We ran r2SCAN on a Ge dangling bond (backed by two Si and one Ge) with P in place of the Ge near the interface of SiO2 on relaxed Si0.5Ge0.5(001) (0.9 Å into the Si0.5Ge0.5 from interface 1) (remark: one site in one model; shallow levels aren't counted) and found that its stable charge state across the Si0.5Ge0.5 band gap is 0.00 e.